First-principles data

At the r²SCAN level, Pt6CuGa2 (P42/mnm) shows a Ga 4p orbital occupancy per atom of 2.3 and a normalized first moment of the occupied Ga 4p projected density of states about EF of -4.78 eV.

According to r2SCAN+rVV10, WMo3Se2S6 (P-6m2) has a S 3p orbital occupancy per atom of 4.3 and a VBM-referenced center of mass of the occupied S 3p partial DOS of -4.05 eV.

According to r²SCAN, CrCoRu2 (P4/mmm) has a Cr 3d orbital occupancy per atom of 5.0, a normalized first moment of the occupied Cr 3d projected density of states about EF of -2.35 eV, a Co 3d orbital occupancy per atom of 7.7, a normalized first moment of the occupied Co 3d projected density of states about EF of -2.61 eV, a Ru 4d orbital occupancy per atom of 7.3 and a normalized first moment of the occupied Ru 4d projected density of states about EF of -3.09 eV.

According to r²SCAN, Y4CuAg2Al (R-3m) has an Al 3p orbital occupancy per atom of 2.6 and a normalized first moment of the occupied Al 3p projected density of states about EF of -1.84 eV.

According to r²SCAN, RbCeON (R3m) has a Rb 4p orbital occupancy per atom of 5.9, a VBM-referenced center of mass of the occupied Rb 4p partial DOS of -11.37 eV, a Ce 5d orbital occupancy per atom of 1.7, a VBM-referenced center of mass of the occupied Ce 5d partial DOS of -2.30 eV, a Ce 4f orbital occupancy per atom of 1.0 and a VBM-referenced center of mass of the occupied Ce 4f partial DOS of -0.70 eV.

At the r²SCAN level, FeGa2Se3S (P1) shows a Fe 3d orbital occupancy per atom of 6.4, a VBM-referenced center of mass of the occupied Fe 3d partial DOS of -3.11 eV, a Ga 4s orbital occupancy per atom of 1.0, a VBM-referenced center of mass of the occupied Ga 4s partial DOS of -7.97 eV, a Ga 4p orbital occupancy per atom of 1.7 and a Se 4p orbital occupancy per atom of 4.6.

According to r2SCAN+rVV10, C3H10CdCl3N (Pnma) has a N 2p orbital occupancy per atom of 2.9, a VBM-referenced center of mass of the occupied N 2p partial DOS of -5.98 eV, a H 1s orbital occupancy per atom of 0.6, a VBM-referenced center of mass of the occupied H 1s partial DOS of -4.49 eV, a Cd 4d orbital occupancy per atom of 10 and a VBM-referenced center of mass of the occupied Cd 4d partial DOS of -6.26 eV.

At the r²SCAN level, La2W3O12 (C2/c) shows an O 2p orbital occupancy per atom of 4.8 and a VBM-referenced center of mass of the occupied O 2p partial DOS of -1.97 eV.

At the r2SCAN+rVV10 level, C6H6Li2O6 (C2/m) shows a H 1s orbital occupancy per atom of 0.5, a VBM-referenced center of mass of the occupied H 1s partial DOS of -6.96 eV, a C 2p orbital occupancy per atom of 2.5, a VBM-referenced center of mass of the occupied C 2p partial DOS of -5.36 eV, an O 2p orbital occupancy per atom of 4.8 and a VBM-referenced center of mass of the occupied O 2p partial DOS of -4.13 eV.

At the r²SCAN level, Zr3RhPd2Al3 (P-62m) shows a Zr 4d orbital occupancy per atom of 2.9, a normalized first moment of the occupied Zr 4d projected density of states about EF of -2.31 eV, a Rh 4d orbital occupancy per atom of 8.5, a normalized first moment of the occupied Rh 4d projected density of states about EF of -3.03 eV, a Pd 4d orbital occupancy per atom of 9.1 and a normalized first moment of the occupied Pd 4d projected density of states about EF of -4.12 eV.

At the r²SCAN level, Sr3NiGa3 (C2/m) shows a Ni 3d orbital occupancy per atom of 9.0, a normalized first moment of the occupied Ni 3d projected density of states about EF of -1.63 eV, a Ga 4s orbital occupancy per atom of 1.5, a normalized first moment of the occupied Ga 4s projected density of states about EF of -5.91 eV, a Ga 4p orbital occupancy per atom of 2.7 and a normalized first moment of the occupied Ga 4p projected density of states about EF of -1.60 eV.

According to r²SCAN, Hf2Cr3Si (P63/mmc) has a Hf 5d orbital occupancy per atom of 3.1, a normalized first moment of the occupied Hf 5d projected density of states about EF of -1.95 eV, a Cr 3d orbital occupancy per atom of 5.1, a normalized first moment of the occupied Cr 3d projected density of states about EF of -1.79 eV, a Si 3p orbital occupancy per atom of 3.0 and a normalized first moment of the occupied Si 3p projected density of states about EF of -3.58 eV.

According to r²SCAN, BaCdScF7 (Cmcm) has a Ba 5p orbital occupancy per atom of 6.0, a VBM-referenced center of mass of the occupied Ba 5p partial DOS of -8.60 eV, a Cd 4d orbital occupancy per atom of 10, a VBM-referenced center of mass of the occupied Cd 4d partial DOS of -4.80 eV, a Sc 3d orbital occupancy per atom of 1.0 and a VBM-referenced center of mass of the occupied Sc 3d partial DOS of -2.33 eV.

At the r²SCAN level, Sr2Ca2Au (C2/m) shows an Au 5d orbital occupancy per atom of 9.9 and a normalized first moment of the occupied Au 5d projected density of states about EF of -4.88 eV.

According to r²SCAN, Lu5Ni2In4 (Pbam) has a Lu 5d orbital occupancy per atom of 2.2, a normalized first moment of the occupied Lu 5d projected density of states about EF of -2.33 eV, a Lu 4f orbital occupancy per atom of 14, a normalized first moment of the occupied Lu 4f projected density of states about EF of -5.08 eV, a Ni 3d orbital occupancy per atom of 8.9 and a normalized first moment of the occupied Ni 3d projected density of states about EF of -2.01 eV.

According to r²SCAN, ScTiCuZn (F-43m) has a Sc 3d orbital occupancy per atom of 2.1, a normalized first moment of the occupied Sc 3d projected density of states about EF of -1.77 eV, a Ti 3d orbital occupancy per atom of 3.0, a normalized first moment of the occupied Ti 3d projected density of states about EF of -1.32 eV, a Cu 3d orbital occupancy per atom of 9.7 and a normalized first moment of the occupied Cu 3d projected density of states about EF of -3.24 eV.

According to r2SCAN+rVV10, C5H8N6O (P21/c) has a C 2p orbital occupancy per atom of 2.3, a VBM-referenced center of mass of the occupied C 2p partial DOS of -6.01 eV, a H 1s orbital occupancy per atom of 0.5, a VBM-referenced center of mass of the occupied H 1s partial DOS of -8.49 eV, an O 2p orbital occupancy per atom of 4.8 and a VBM-referenced center of mass of the occupied O 2p partial DOS of -3.51 eV.

At the r2SCAN+rVV10 level, SnHF3 (P21/c) shows a Sn 5s orbital occupancy per atom of 1.7, a VBM-referenced center of mass of the occupied Sn 5s partial DOS of -3.19 eV, a Sn 5p orbital occupancy per atom of 0.8, a VBM-referenced center of mass of the occupied Sn 5p partial DOS of -3.47 eV, a H 1s orbital occupancy per atom of 0.3 and a VBM-referenced center of mass of the occupied H 1s partial DOS of -7.84 eV.

At the r²SCAN level, NbCuGa (Amm2) shows a Nb 4d orbital occupancy per atom of 4.4, a normalized first moment of the occupied Nb 4d projected density of states about EF of -1.73 eV, a Cu 3d orbital occupancy per atom of 9.6, a normalized first moment of the occupied Cu 3d projected density of states about EF of -3.30 eV, a Ga 4s orbital occupancy per atom of 1.0 and a normalized first moment of the occupied Ga 4s projected density of states about EF of -7.45 eV.

At the r2SCAN+U level, α-quartz-type FePO4 (P3121) shows a Fe 3d orbital occupancy per atom of 5.7, a VBM-referenced center of mass of the occupied Fe 3d partial DOS of -5.32 eV, a P 3p orbital occupancy per atom of 1.0, a VBM-referenced center of mass of the occupied P 3p partial DOS of -5.07 eV, an O 2p orbital occupancy per atom of 5.1 and a VBM-referenced center of mass of the occupied O 2p partial DOS of -2.83 eV.

At the r²SCAN level, Zr3AlC2 MAX phase (P63/mmc) shows a Zr 4d orbital occupancy per atom of 2.8, an Al 3p orbital occupancy per atom of 2.2, a normalized first moment of the occupied Al 3p projected density of states about EF of -1.84 eV, a C 2p orbital occupancy per atom of 3.3 and a normalized first moment of the occupied C 2p projected density of states about EF of -2.92 eV.

According to r²SCAN, La6MgGa (I4/mmm) has a La 5d orbital occupancy per atom of 2.3, a normalized first moment of the occupied La 5d projected density of states about EF of -1.05 eV, a La 4f orbital occupancy per atom of 0.1, a normalized first moment of the occupied La 4f projected density of states about EF of -0.70 eV, a Ga 4s orbital occupancy per atom of 1.3 and a normalized first moment of the occupied Ga 4s projected density of states about EF of -5.87 eV.

At the r2SCAN+rVV10 level, C3H10Cu2N14 (P-1) shows a H 1s orbital occupancy per atom of 0.6 and a VBM-referenced center of mass of the occupied H 1s partial DOS of -5.91 eV.

According to r²SCAN, Nb2Rh2GaSb (I-42d) has a Nb 4d orbital occupancy per atom of 4.1, a VBM-referenced center of mass of the occupied Nb 4d partial DOS of -2.21 eV, a Rh 4d orbital occupancy per atom of 8.2, a VBM-referenced center of mass of the occupied Rh 4d partial DOS of -3.19 eV, a Ga 4s orbital occupancy per atom of 1.2 and a VBM-referenced center of mass of the occupied Ga 4s partial DOS of -6.43 eV.